Simulation summary

Task: estimate the r2SCAN+rVV10 result for a short-circuited metal-insulator-metal stack (metal: Pt(111), insulator: wurtzite Al0.67Sc0.33N(0001)) (8 cation planes thick, ordered alloy with zigzag chains of the rarer cation, fcc Pt strained to fit the film, single domain, with 1/3 F added for each outermost cation at its top interface, polarized toward the top interface, at the interface that the polarization points toward) (remark: not checked against measurements; the film reconstructed here).
Answer: maximum vertical offset Δz of the film's N from its outermost cations (positive toward the electrode) 1.07 Å